Calculated properties

GGA-PBE predicts that GaSc₄B₂N₇ (space group Cm) (lattice fixed to that of Sc₄InB₂N₇) has a mean distance to the nearest neighbour of 1.821 Å and a mean distance from the Ga site to its 3 nearest neighbours of 1.915 Å.
MS2 predicts that HfN (space group P63/mmc) has a formation energy of -1.83 eV per atom. When HfN (Fm-3m) is measured, the formation enthalpy is -373.6 kJ/mol (298.15 K).
GGA-PBEsol predicts that CrNbSi (space group P3m1) has a volume of 14.6 Å³ per atom.
PET-OMAD-S+D3(BJ) (machine-learned potential) gives wurtzite InSb (under biaxial strain of +2.4% in the (112̄0) plane) a lowest optical phonon at the zone centre (negative if imaginary) of 30.10 cm⁻¹.
MACE-MPA-0 (machine-learned potential) predicts that HfTiO4 (space group C2/m) (+2.4% biaxial strain in the (001) plane, other dimensions held) has an energy relative to the unstrained cell of 16.31 meV/atom and a mean in-plane stress, positive in tension of 8.014 GPa.
PW91 gives half-Heusler SnAuLu (at p = 3 GPa) a density of states within about 0.2 eV of the Fermi level of 0.071 states/eV per atom.
GGA-PBEsol gives AlGa₂SbAs₂ (space group P3m1) a volume of 24.9 Å³ per atom.
MS2 gives In₃As₂Sb (space group I4̄m2) (remark: doubtful: it includes the strain energy of another functional's geometry) a formation energy of -0.17 eV per atom.